DFT results

According to PBE, the titanium niobium oxide TiNbO₄ (P4̄m2) (at 5 GPa) has a change in volume of -3.279 %.
At the PBE+D3(BJ) level, the molybdenum rhenium sulfide MoReS₄ (P3̄m1) (at 4 GPa) shows a change in volume of -5.710 %.
According to PBE, the barium tin titanium oxide Ba₂SnTiO₆ (P4/mmm) (at 8 GPa) has a change in volume of -4.748 %.
According to PBEsol, MgZnPI (P3m1) (at 4 GPa) has a change in volume of -10.47 %.